DFT results

Compound; Symmetry; Case; Theory; Calculated bandgap energy [eV]
gallium antimonide; -; sheet; HSE06; 0.00
C₂HfSi; P6₃mc; (101̄0) in-plane biaxial strain of +0.5%; HSE06@PBE; 1.73
Bi₂GeSb₂Te₇; P3m1; +2% biaxial (0001) strain at constant perpendicular cell length; rev-vdW-DF2; 0.24
HfP₂S₆; Fdd2; (001) in-plane biaxial strain of +0.5%; r2SCAN; 2.72